Calculated properties

crystal	symmetry	theory	calculated E_g [eV]
rhombohedral ScCd₂BiO₆	R3	r2SCAN meta-GGA	1.66